Computed values

rev-vdW-DF2 gives Mo–Cl bond scission in MoCl* to give Mo* and Cl* on I-modified Mo(110) (6.2 I adatoms per nm²) (surface cell area 1.12 nm²) (remark: this method missed its lab check on clean surfaces' barriers; the barrier may be too high, as the path starts above the reactants' lowest state) an E_a from the adsorbed reactant of 0.62 eV, an E_a of the reverse step, with the products adsorbed apart as the reference of 0.89 eV and a transition-state energy relative to that on the clean surface, both referenced to the gas phase of 1.14 eV.

RPBE//rev-vdW-DF2 predicts that the H-elimination step cyclo[CH(O)CH2CH2CHCHCH2CH2CH]* → cyclo[CCH2CH2CH(O)CHCH2CH2CH]* + H* on an Ru(0001) slab has an E_a from the adsorbed reactant of 0.20 eV.